{"compound": "InGaZnO₄ (amorphous, quench rate = 270 K/ps)", "system": "O atom (bonded to 2 In, 1 Ga and 1 Zn; 2.85 Å from the defect) at an O vacancy (charge +2; the missing O was bonded to 2 In and 1 Ga; nearest metals Ga at 1.9 Å, In at 2.4 Å, In at 2.6 Å, Ga at 3.5 Å and Ga at 3.5 Å)", "method": "HSE06 on r2SCAN geometries", "remark": "such values missed their lab check; a learned potential made the glass", "oxygen-17 quadrupolar coupling C_Q [MHz]": 4.00}